{"formula": "α-cristobalite SiO2(101) with 4.9 Q³ silanols/nm²", "case": "surface O atom (bonded to Si, and to Hf of the adsorbate; 0.3 Å below the adsorbate-free surface's top heavy atom) beside the adsorbed product of the step Hf-O-H* + SiH3(NiPr2) → Hf-O-SiH3* + HNiPr2 (earlier: HfCl4 binds at O-H and loses Cl as HCl, then H2O replaces the grafted group's Cl with OH, releasing HCl (three times)), coverage 0.61 per nm²", "xc": "HSE06 ΔSCF on r2SCAN+rVV10 geometries", "remark": "its lab check passed, but had no case like this; the product may have lower forms", "O 1s binding energy (referenced to the vacuum level of the adsorbate-free surface, calibrated to one measured line) [eV]": 537.16, "XPS chemical shift of O 1s from the substrate component [eV]": -0.79}